Simulation summary

a-InGaZnO₄ model prepared by cooling at 3 K/ps, O atom (bonded to 2 In and 1 Zn; 2.51 Å from the defect) at an O vacancy holding two H (charge +2; as one H on metal and a hydroxyl; the missing O was bonded to 2 In and 1 Zn; nearest metals In at 2.1 Å, Zn at 2.1 Å, In at 2.2 Å, Ga at 2.9 Å and Zn at 3.4 Å) by LAK on r2SCAN geometries (remark: such values missed their lab check; a learned potential made the glass; the sign means little, as η is near 1) => ¹⁷O NMR quadrupolar coupling parameter C_Q -4.90 MHz
non-crystalline In–Ga–Zn oxide with [In]:[Ga]:[Zn] = 4:1:1, O atom (bonded to 2 In, 1 Ga and 1 Zn; to 2 In and 1 Ga without the defect; 3.44 Å from the defect) at an O vacancy holding two H (charge +2; as one H on metal and a hydroxyl; the missing O was bonded to 2 In, 1 Ga and 1 Zn; nearest metals In at 1.6 Å, Ga at 2.4 Å, In at 2.5 Å, Zn at 2.8 Å and In at 3.7 Å) by LAK on r2SCAN geometries (remark: such values missed their lab check; a learned potential made the glass) => ¹⁷O NMR quadrupolar coupling parameter C_Q 2.31 MHz
amorphous Ga-Zn oxide (Ga:Zn = 5:1), O atom (bonded to 3 Ga; to 4 Ga without the defect; 3.34 Å from the defect) at an O vacancy holding one H (charge +1; as H on metal; the missing O was bonded to 2 Ga and 1 Zn; nearest metals Ga at 1.9 Å, Ga at 2.0 Å, Ga at 3.2 Å, Ga at 3.3 Å and Zn at 3.5 Å) by LAK on r2SCAN geometries (remark: such values missed their lab check; a learned potential made the glass) => ¹⁷O NMR quadrupolar coupling parameter C_Q -3.14 MHz